PET-OMAD-S (machine-learned potential) gives tetragonal TlCaN (No. 129) a shear modulus (Hill average) of 43.35 GPa, a Young's modulus (Hill average) of 107.1 GPa, an elastic constant C11 of 116.3 GPa, an elastic constant C12 of 39.27 GPa, an elastic constant C13 of 29.19 GPa and an elastic constant C33 of 186.7 GPa.